First-principles data

Formula, Space group, System, Functional, Volume [Å³/atom]
Cd3HgSTe3, Pm, at 3 GPa, HSE06 hybrid DFT, 30.8